Calculated properties

Task: estimate the r2SCAN result for Cu4GeSb3Sr2 in P-4m2.
Answer: per-atom electron population of the occupied Cu(3d) states 9.8, occupied Cu 3d band center relative to the Fermi level -3.15 eV, per-atom electron population of the occupied Ge(4s) states 1.8, occupied Ge 4s band center relative to the Fermi level -7.98 eV, per-atom electron population of the occupied Ge(4p) states 3.1 and occupied Ge 4p band center relative to the Fermi level -3.02 eV

Q: What does r2SCAN+rVV10 give for C7H5NO5 in P-1?
A: The per-atom electron population of the occupied C(2p) states is 2.6, the band center ε_2p − E_VBM of occupied C states is -4.95 eV, the per-atom electron population of the occupied H(1s) states is 0.6, the band center ε_1s − E_VBM of occupied H states is -6.37 eV, the per-atom electron population of the occupied O(2p) states is 4.5 and the band center ε_2p − E_VBM of occupied O states is -3.93 eV.

Q: What does r2SCAN give for intermetallic Y5Ir2 in C2/c?
A: The per-atom electron population of the occupied Y(4d) states is 2.0, the occupied Y 4d band center relative to the Fermi level is -1.94 eV, the per-atom electron population of the occupied Ir(5d) states is 8.1 and the occupied Ir 5d band center relative to the Fermi level is -2.82 eV.

Q: What does r2SCAN+U give for CaNi2O6Te in R3?
A: The per-atom electron population of the occupied Ni(3d) states is 8.2, the band center ε_3d − E_VBM of occupied Ni states is -2.57 eV, the per-atom electron population of the occupied Te(5s) states is 0.7, the band center ε_5s − E_VBM of occupied Te states is -9.59 eV, the per-atom electron population of the occupied Te(5p) states is 1.2 and the band center ε_5p − E_VBM of occupied Te states is -5.60 eV.

Task: estimate the r2SCAN+rVV10 result for potassium thallium indium iodide (K3Tl4InI8) in R-3m.
Answer: per-atom electron population of the occupied K(3p) states 6.0, band center ε_3p − E_VBM of occupied K states -13.82 eV, per-atom electron population of the occupied Tl(6s) states 2.0, band center ε_6s − E_VBM of occupied Tl states -4.71 eV, per-atom electron population of the occupied Tl(6p) states 0.9 and per-atom electron population of the occupied In(5s) states 1.9

Task: estimate the r2SCAN result for intermetallic Lu2FeGa8 in P4/mmm.
Answer: per-atom electron population of the occupied Lu(5d) states 2.6, occupied Lu 5d band center relative to the Fermi level -3.13 eV, per-atom electron population of the occupied Lu(4f) states 14, occupied Lu 4f band center relative to the Fermi level -4.93 eV, per-atom electron population of the occupied Fe(3d) states 6.9 and occupied Fe 3d band center relative to the Fermi level -2.31 eV

Q: What does r2SCAN give for intermetallic Ca3HfPt4 in P4/mmm?
A: The per-atom electron population of the occupied Hf(5d) states is 3.0, the occupied Hf 5d band center relative to the Fermi level is -3.47 eV, the per-atom electron population of the occupied Pt(5d) states is 9.3 and the occupied Pt 5d band center relative to the Fermi level is -3.04 eV.

Task: estimate the r2SCAN result for CO8Rb3V in Cm.
Answer: per-atom electron population of the occupied O(2p) states 4.6 and band center ε_2p − E_VBM of occupied O states -3.49 eV